## LiCo(PO₄)F (space group P1̄, triclinic)
r2SCAN+U results
remark: without scattering by spins
r2SCAN+U phonon thermal conductivity in the a direction at 300 K from Boltzmann transport theory: 4.01 W/(m·K)
κ_lat,b (300 K, BTE, r²SCAN+U): 5.51 W/(m·K)
c-axis lattice thermal conductivity at 300 K from the Boltzmann transport equation with r2SCAN+U: 4.25 W/(m·K)
r2SCAN+U Boltzmann-transport lattice thermal conductivity κ_l along the highest-κ direction at 300 K: 5.53 W/(m·K)
r2SCAN+U BTE mean phonon thermal conductivity at 300 K neglecting phonon-isotope scattering: 4.46 W/(m·K)

## vanadyl arsenate (space group Cc, monoclinic)
r2SCAN+U results
r2SCAN+U phonon thermal conductivity in the a direction at 300 K from Boltzmann transport theory: 5.50 W/(m·K)
κ_lat,b (300 K, BTE, r²SCAN+U): 2.61 W/(m·K)
c-axis lattice thermal conductivity at 300 K from the Boltzmann transport equation with r2SCAN+U: 5.26 W/(m·K)
r2SCAN+U Boltzmann-transport lattice thermal conductivity κ_l along the highest-κ direction at 300 K: 6.28 W/(m·K)
MFP above which phonons contribute half of κ_L at 300 K from the Boltzmann transport equation with r²SCAN+U: 19.2 nm
r2SCAN+U BTE mean phonon thermal conductivity at 300 K neglecting phonon-isotope scattering: 3.98 W/(m·K)

## BaCu14O8 (space group C2/c)
r2SCAN+U results
r2SCAN+U phonon thermal conductivity in the a direction at 300 K from Boltzmann transport theory: 0.64 W/(m·K)
κ_lat,b (300 K, BTE, r²SCAN+U): 0.77 W/(m·K)
c-axis lattice thermal conductivity at 300 K from the Boltzmann transport equation with r2SCAN+U: 0.91 W/(m·K)
r2SCAN+U Boltzmann-transport lattice thermal conductivity κ_l along the highest-κ direction at 300 K: 0.91 W/(m·K)
MFP above which phonons contribute half of κ_L at 300 K from the Boltzmann transport equation with r²SCAN+U: 2.5 nm
r2SCAN+U BTE mean phonon thermal conductivity at 300 K neglecting phonon-isotope scattering: 0.77 W/(m·K)

## BiNiO₄ (space group I4₁md, tetragonal)
r2SCAN+U results
remark: without scattering by spins
r2SCAN+U phonon thermal conductivity in the a direction at 300 K from Boltzmann transport theory: 6.53 W/(m·K)
κ_lat,b (300 K, BTE, r²SCAN+U): 6.53 W/(m·K)
c-axis lattice thermal conductivity at 300 K from the Boltzmann transport equation with r2SCAN+U: 10.17 W/(m·K)
r2SCAN+U Boltzmann-transport lattice thermal conductivity κ_l along the highest-κ direction at 300 K: 10.17 W/(m·K)
r2SCAN+U BTE mean phonon thermal conductivity at 300 K neglecting phonon-isotope scattering: 7.78 W/(m·K)